First-principles data

* Si(100)-(2×1), with one Cl on each dimer atom, etch step (*Si)2(*SiCl)Si• + XeF2(g) → (*Si)2(*SiCl)SiF + XeF(g) (the dangling bond taking F from XeF2), 1.18 nm² cell: rev-vdW-DF2//r²SCAN+rVV10 (remark: r2SCAN+rVV10 missed its lab check on barriers; no saddle was found; semilocal DFT tends to lower or remove radicals' barriers) ΔE<sub>overall</sub> (maximum of later-state minus earlier-state energy, incl. desorption) 0.18 eV
* polar orthorhombic (Pca21) ZrO<sub>2</sub> with Ce on 9.38% of the cation sites, fully relaxed Zr<sub>29</sub>Ce<sub>3</sub>O<sub>64</sub> supercell, one special quasi-random structure: r²SCAN+rVV10 one third of the trace of the static dielectric tensor at fixed strain 27.3, κ along the long axis a (static, fixed strain) 22.8, clamped static relative permittivity along b 28.5, static k value along the polar c axis at fixed strain 30.5